Within r2SCAN+rVV10, an unsupported (001) nanosheet comprising 2 cationic layers of orthorhombic Pbcn-HfO2 (indices defined for lattice constants 4.9, 5.7, 5.2 Å, nothing adsorbed) (remark: not checked against measurements; the film left that phase as it relaxed, and what it became depends on the search) is found to have a mean cation Bader charge in cation layer 1 (counted from the surface, mean of both faces) of 2.59 e.